Hf(NMe2)4 adsorbed on bare Ru(0001), coverage 0.99 per nm², intact / r2SCAN+rVV10 / shortest adsorbate–surface Hf–Ru distance: 2.85 Å / shortest adsorbate–surface N–Ru distance: 2.22 Å / largest change in Hf–N bond distance upon adsorption: 0.109 Å / largest change in C–N bond distance upon adsorption: 0.021 Å / largest change in C–H bond distance upon adsorption: 0.018 Å